Computed values

ZrGeSi$_{2}$N$_{4}$O$_{2}$ (P1, triclinic) by LDA (remark: doubtful: it includes the strain energy of another functional's geometry) → GeSiN$_{2}$O–ZrSiN$_{2}$O mixing energy (Cc endmembers as reference) 42.21 meV/atom